DFT-HSE06 run on GaIn3Au4Hf4 (No. 215) finished: calculated band gap = 0.63 eV